HgCu₂SiTeS₃ (space group Cm) was studied in DFT (r2SCAN), where its average Bader charge of Cu equals 0.48 e, its average Bader charge of Hg equals 0.46 e, its average Bader charge of Si equals 2.21 e, its average Bader charge of Te equals -0.36 e and its average Bader charge of S equals -1.09 e.